Computed values

Calculations on the recoil ejection of CuCl from the surface of copper (111) (clean starting surface, added chlorine coverage 9.1 nm⁻²) (recoil of 5.297 eV along the outward normal given to the entire CuCl group with the ligands it shares with neighbours, 9 Cu–Cu, 2 Cu–Cl and 2 Cl–Cu surface bonds, Cu 1.60 Å beneath the top atom, cell area 0.66 nm², 0 K, one trajectory) with r²SCAN molecular dynamics yield a vertical displacement of CuCl at 16.43 fs of 0.52 angstrom, a vertical displacement of CuCl at 33.85 fs of 1.01 angstrom, a vertical displacement of CuCl at 54.49 fs of 1.54 angstrom, a vertical displacement of CuCl at 76.49 fs of 2.07 angstrom, a vertical displacement of CuCl at 97.16 fs of 2.54 angstrom and a vertical displacement of CuCl at 120.81 fs of 3.04 angstrom.